First-principles data

According to RPBE, diffusion of the pair of substitutional Ge and a vacancy on Ni sites along the Σ5 (310)[001] symmetric tilt grain boundary in CsCl-type NiAl (remark: not checked against measurements) has an E_seg relative to the same defect in bulk NiAl (negative = bound) of -1.73 eV.